Calculated properties

Formula & Symmetry & System & Method & Result \\
\hline
trigonal ordered HfS0.5SeTe0.5 & P3m1 & P(Te), site fraction 1/4 & r2SCAN+D3(BJ) & lattice constant a 3.731 Å; lattice constant c 12.62 Å; mean distance from the doped site to its 3 nearest neighbours 2.530 Å; change in volume per atom -1.757 % \\
TiTaSi4 & Amm2 & - & rev-vdW-DF2 & density of states within about 0.4 eV of the Fermi level 0.402 states/eV per atom \\
CoPt3Cu2 & P3m1 & - & DFT (PBEsol) & density of states within about 0.4 eV of the Fermi level 0.805 states/eV per atom; spin polarisation near the Fermi level -34.55 %; largest spin moment on one atom 1.836 μB \\
Cu4Zn & I4/m & - & PET-OMat-S (machine-learned potential) & energy of formation -0.05 eV per atom \\